{"compound": "Sr2Au2Bi", "space_group": "Cmmm", "method": "DFT-PBEsol", "wavenumber of the lowest-lying optical phonon at the Brillouin zone centre (negative if imaginary) [cm^-1]": 47.86}
{"compound": "HfMoO4", "space_group": "I4_1/amd, tetragonal", "method": "DFT-PBEsol", "remark": "without LO-TO splitting", "highest Γ-point phonon frequency [cm^-1]": 676}